Computed values

G0W0@ωB97X-D3(BJ)//ωB97X-D3(BJ) predicts that gaseous AsH(OMe) (name: hydrido(methoxo)arsenic) (remark: not checked against measurements) has a binding energy of the occupied level numbered 1 from the HOMO, degenerate sets counted once of 8.2 eV, a binding energy of the occupied level numbered 2 from the HOMO, degenerate sets counted once of 10.9 eV, a binding energy of the occupied level numbered 3 from the HOMO, degenerate sets counted once of 11.1 eV, a binding energy of the occupied level numbered 4 from the HOMO, degenerate sets counted once of 11.3 eV, a binding energy of the occupied level numbered 5 from the HOMO, degenerate sets counted once of 11.8 eV and a binding energy of the occupied level numbered 6 from the HOMO, degenerate sets counted once of 11.9 eV.

G0W0@ωB97X-D3(BJ)//ωB97X-D3(BJ) predicts that gaseous SiMe2(OSiH3) (name: dimethyl(siloxo)silicon) (remark: not checked against measurements) has a binding energy of the occupied level numbered 1 from the HOMO, degenerate sets counted once of 7.7 eV, a binding energy of the occupied level numbered 2 from the HOMO, degenerate sets counted once of 10.8 eV, a binding energy of the occupied level numbered 3 from the HOMO, degenerate sets counted once of 11.0 eV, a binding energy of the occupied level numbered 4 from the HOMO, degenerate sets counted once of 11.7 eV, a binding energy of the occupied level numbered 5 from the HOMO, degenerate sets counted once of 11.9 eV and a binding energy of the occupied level numbered 6 from the HOMO, degenerate sets counted once of 12.1 eV.

G0W0@ωB97X-D3(BJ)//ωB97X-D3(BJ) predicts that gaseous TiClBr (name: bromochlorotitanium) (remark: not checked against measurements) has a binding energy of the occupied level numbered 1 from the HOMO, degenerate sets counted once of 8.6 eV, a binding energy of the occupied level numbered 2 from the HOMO, degenerate sets counted once of 9.8 eV, a binding energy of the occupied level numbered 3 from the HOMO, degenerate sets counted once of 11.0 eV, a binding energy of the occupied level numbered 4 from the HOMO, degenerate sets counted once of 11.6 eV, a binding energy of the occupied level numbered 5 from the HOMO, degenerate sets counted once of 12.0 eV and a binding energy of the occupied level numbered 6 from the HOMO, degenerate sets counted once of 13.1 eV.

G0W0@ωB97X-D3(BJ)//ωB97X-D3(BJ) gives gaseous SiCl3(NEtMe) (name: trichloro(ethylmethylamino)silane) a binding energy of the occupied level numbered 1 from the HOMO, degenerate sets counted once of 9.4 eV, a binding energy of the occupied level numbered 2 from the HOMO, degenerate sets counted once of 11.6 eV, a binding energy of the occupied level numbered 3 from the HOMO, degenerate sets counted once of 12.0 eV, a binding energy of the occupied level numbered 4 from the HOMO, degenerate sets counted once of 12.3 eV, a binding energy of the occupied level numbered 5 from the HOMO, degenerate sets counted once of 12.7 eV and a binding energy of the occupied level numbered 6 from the HOMO, degenerate sets counted once of 12.8 eV.

G0W0@ωB97X-D3(BJ)//ωB97X-D3(BJ) predicts that gaseous RuI3 (name: ruthenium triiodide) (remark: not checked against measurements) has a binding energy of the occupied level numbered 1 from the HOMO, degenerate sets counted once of 9.0 eV, a binding energy of the occupied level numbered 2 from the HOMO, degenerate sets counted once of 9.0 eV, a binding energy of the occupied level numbered 3 from the HOMO, degenerate sets counted once of 9.2 eV, a binding energy of the occupied level numbered 4 from the HOMO, degenerate sets counted once of 9.3 eV, a binding energy of the occupied level numbered 5 from the HOMO, degenerate sets counted once of 9.6 eV and a binding energy of the occupied level numbered 6 from the HOMO, degenerate sets counted once of 9.6 eV.

G0W0@ωB97X-D3(BJ)//ωB97X-D3(BJ) predicts that gaseous PH2Br (name: bromophosphine) has a binding energy of the occupied level numbered 1 from the HOMO, degenerate sets counted once of 10.0 eV, a binding energy of the occupied level numbered 2 from the HOMO, degenerate sets counted once of 10.9 eV, a binding energy of the occupied level numbered 3 from the HOMO, degenerate sets counted once of 12.0 eV, a binding energy of the occupied level numbered 4 from the HOMO, degenerate sets counted once of 13.6 eV and a binding energy of the occupied level numbered 5 from the HOMO, degenerate sets counted once of 14.5 eV.

G0W0@ωB97X-D3(BJ)//ωB97X-D3(BJ) predicts that gaseous ZnCl2(C2H4) (name: dichloro(ethylene)zinc) has a binding energy of the occupied level numbered 1 from the HOMO, degenerate sets counted once of 11.0 eV.

G0W0@ωB97X-D3(BJ)//ωB97X-D3(BJ) gives gaseous AsF4 (name: arsenic tetrafluoride) (remark: not checked against measurements) a binding energy of the occupied level numbered 1 from the HOMO, degenerate sets counted once of 11.7 eV, a binding energy of the occupied level numbered 2 from the HOMO, degenerate sets counted once of 15.7 eV, a binding energy of the occupied level numbered 3 from the HOMO, degenerate sets counted once of 16.1 eV, a binding energy of the occupied level numbered 4 from the HOMO, degenerate sets counted once of 16.4 eV, a binding energy of the occupied level numbered 5 from the HOMO, degenerate sets counted once of 17.1 eV and a binding energy of the occupied level numbered 6 from the HOMO, degenerate sets counted once of 18.0 eV.

G0W0@ωB97X-D3(BJ)//ωB97X-D3(BJ) predicts that gaseous GeH(vinyl) (name: hydrido(vinyl)germanium) has a binding energy of the occupied level numbered 1 from the HOMO, degenerate sets counted once of 8.9 eV, a binding energy of the occupied level numbered 2 from the HOMO, degenerate sets counted once of 10.7 eV, a binding energy of the occupied level numbered 3 from the HOMO, degenerate sets counted once of 10.9 eV, a binding energy of the occupied level numbered 4 from the HOMO, degenerate sets counted once of 14.0 eV, a binding energy of the occupied level numbered 5 from the HOMO, degenerate sets counted once of 15.6 eV and a binding energy of the occupied level numbered 6 from the HOMO, degenerate sets counted once of 16.9 eV.

G0W0@ωB97X-D3(BJ)//ωB97X-D3(BJ) predicts that gaseous BF3(py) (name: trifluoro(pyridine)boron) has a binding energy of the occupied level numbered 1 from the HOMO, degenerate sets counted once of 10.9 eV, a binding energy of the occupied level numbered 2 from the HOMO, degenerate sets counted once of 11.8 eV, a binding energy of the occupied level numbered 3 from the HOMO, degenerate sets counted once of 12.7 eV, a binding energy of the occupied level numbered 4 from the HOMO, degenerate sets counted once of 13.3 eV, a binding energy of the occupied level numbered 5 from the HOMO, degenerate sets counted once of 13.9 eV and a binding energy of the occupied level numbered 6 from the HOMO, degenerate sets counted once of 14.4 eV.

G0W0@ωB97X-D3(BJ)//ωB97X-D3(BJ) gives gaseous GaBr3(OMe2) (name: tribromo(dimethyl ether)gallium) a binding energy of the occupied level numbered 1 from the HOMO, degenerate sets counted once of 10.3 eV.

G0W0@ωB97X-D3(BJ)//ωB97X-D3(BJ) gives gaseous SiH2F2 (name: difluorosilane) a binding energy of the occupied level numbered 1 from the HOMO, degenerate sets counted once of 13.2 eV, a binding energy of the occupied level numbered 2 from the HOMO, degenerate sets counted once of 15.3 eV, a binding energy of the occupied level numbered 3 from the HOMO, degenerate sets counted once of 15.8 eV, a binding energy of the occupied level numbered 4 from the HOMO, degenerate sets counted once of 16.2 eV, a binding energy of the occupied level numbered 5 from the HOMO, degenerate sets counted once of 17.3 eV and a binding energy of the occupied level numbered 6 from the HOMO, degenerate sets counted once of 17.9 eV.